Simulation summary

compound  space group  system  functional  electron affinity χ [eV]
(103) Be<sub>2</sub>SeS surface  I-42d, tetragonal  terminated by half a plane of Be over Se, from the bulk band edges  DFT-HSE06  3.12
potassium hexafluoroarsenate (KAsF<sub>6</sub>)  R-3m, rhombohedral  (11-20) surface plane, terminated by 2 F over KAsF<sub>2</sub>, from the bulk band edges  DFT-r2SCAN  3.66
(001) Al<sub>2</sub>SeO<sub>6</sub> surface  Pnnm, orthorhombic  terminated by half a plane of SeO<sub>2</sub> over 2 O, from the bulk band edges  DFT-HSE06  4.58
(110) AlCu<sub>2</sub>BS<sub>4</sub> surface  I-4, tetragonal  terminated by CuBS<sub>2</sub> over S, from the bulk band edges  DFT-HSE06  3.24